monoclinic zirconium dioxide in P21/c, F dopant on an O site complexed with a Hf dopant on a Zr site, charge 0, spin 1/2, on the O site with 3 Zr at a mean 2.09 Å, about C1 symmetry, nucleus: Zr with 6 O at 2.12 to 2.26 Å and 1 F at 2.23 Å, with the most spin by DD-PBE0 on HSE06 geometries (remark: not checked against measurements) -> quadrupole coupling eQVzz/h of ⁹¹Zr -36.5 MHz
zircon (ZrSiO4), Y dopant on a Zr site, charge +1, spin 1, about C1 symmetry, nucleus: Zr with 8 O at 2.06 to 2.31 Å, 7.08 Å from the atom with the most spin by HSE06 -> quadrupole coupling eQVzz/h of ⁹¹Zr -22.3 MHz, field-gradient asymmetry η 0.55, net spin on the atom (in its Voronoi cell) -0.014 electrons, net s spin on the atom (in its PAW sphere) -0.002 electrons, net p spin on the atom (in its PAW sphere) -0.001 electrons, net d spin on the atom (in its PAW sphere) -0.010 electrons
HfZrO4 in Pc, F on O's site next to W on Hf's site, polar orthorhombic phase, Hf and Zr in alternate (001) planes, charge -1, spin 1, on the O site with 2 Hf and 1 Zr at a mean 2.11 Å, about C1 symmetry, nucleus: Zr with 7 O at 2.04 to 2.28 Å, 3.39 Å from the atom with the most spin by HSE06 (remark: not checked against measurements) -> quadrupole coupling eQVzz/h of ⁹¹Zr 17.8 MHz, field-gradient asymmetry η 0.39